| Compound | Symmetry | Functional | Volume by a learned potential, on a structure that it relaxed and DFT didn't [Å³ per atom] | Formation energy by a learned potential, on a structure that it relaxed and DFT didn't [eV per atom] | Energy above rivals by a learned potential, on a structure that it relaxed and DFT didn't [meV per atom] |
|---|---|---|---|---|---|
| cubic Ba2AuP (barium gold phosphide) | Fm-3m | a learned potential, on a structure that the potential relaxed and DFT didn't | 29.57 | -0.968 | 44 |
| cubic Sc3S3Cl | I4132 | a learned potential, on a structure that the potential relaxed and DFT didn't | 20.54 | -1.925 | 284 |
| rhombohedral Mo2Tc2N (molybdenum technetium nitride) | R-3m | a learned potential, on a structure that the potential relaxed and DFT didn't | 12.85 | -0.114 | 69 |
| Nd2Cd3Zn3Ge3 | P-62m | a learned potential, on a structure that the potential relaxed and DFT didn't | 20.44 | -0.340 | 87 |
| trigonal ScTa2S6 (scandium tantalum sulfide) | P-31m | a learned potential, on a structure that the potential relaxed and DFT didn't | 20.10 | -1.366 | 50 |
| Y4BiO5 | I-4m2 | a learned potential, on a structure that the potential relaxed and DFT didn't | 17.51 | -3.379 | 123 |
| monoclinic Ba2LuTaS6 (barium lutetium tantalum sulfide) | P21/c | a learned potential, on a structure that the potential relaxed and DFT didn't | 24.34 | -1.997 | 43 |
| tetragonal W3Ge5As | P4/nmm | a learned potential, on a structure that the potential relaxed and DFT didn't | 15.36 | 0.089 | 113 |
| hexagonal CsNbTe2 (cesium niobium telluride) | P-6m2 | a learned potential, on a structure that the potential relaxed and DFT didn't | 29.85 | -0.757 | 90 |
| WGe2 | Cccm | a learned potential, on a structure that the potential relaxed and DFT didn't | 14.98 | 0.109 | 109 |
| TaNi2Te | Pmmn | a learned potential, on a structure that the potential relaxed and DFT didn't | 17.99 | -0.239 | 157 |
| monoclinic AgSi2As3 | Cc | a learned potential, on a structure that the potential relaxed and DFT didn't | 21.79 | 0.012 | 90 |
| trigonal intermetallic Li6Os8Rh7 | P-3m1 | a learned potential, on a structure that the potential relaxed and DFT didn't | 13.60 | -0.039 | 33 |
| Be2Zn | P63/mmc | a learned potential, on a structure that the potential relaxed and DFT didn't | 9.98 | 0.077 | 77 |
| Nb2W2AlC3 | P63/mmc | a learned potential, on a structure that the potential relaxed and DFT didn't | 12.27 | -0.348 | 85 |
| tetragonal W3Re2Al2Si8Bi8 | P4/mmm | a learned potential, on a structure that the potential relaxed and DFT didn't | 20.28 | -0.143 | 96 |
| hexagonal Li6BeO4 (lithium beryllium oxide) | P63mc | a learned potential, on a structure that the potential relaxed and DFT didn't | 7.51 | -2.269 | 16 |
| cubic LiNiAs (lithium nickel arsenide) | F-43m | a learned potential, on a structure that the potential relaxed and DFT didn't | 14.03 | -0.389 | 192 |
| cubic intermetallic Hf2NbTc | Fm-3m | a learned potential, on a structure that the potential relaxed and DFT didn't | 18.33 | -0.088 | 174 |
| rhombohedral BiIrSe2 (bismuth iridium selenide) | R-3m | a learned potential, on a structure that the potential relaxed and DFT didn't | 24.61 | -0.258 | 82 |
| trigonal NaCa2Mg5AlP6 | P3m1 | a learned potential, on a structure that the potential relaxed and DFT didn't | 21.22 | -0.946 | 55 |
| orthorhombic Mg4NiGe (magnesium nickel germanide) | Cmce | a learned potential, on a structure that the potential relaxed and DFT didn't | 20.10 | -0.124 | 116 |
| Tl2NiWS4 | C2 | a learned potential, on a structure that the potential relaxed and DFT didn't | 23.02 | -0.493 | 91 |
| CsRhTe2 | P63/mmc | a learned potential, on a structure that the potential relaxed and DFT didn't | 29.73 | -0.708 | 34 |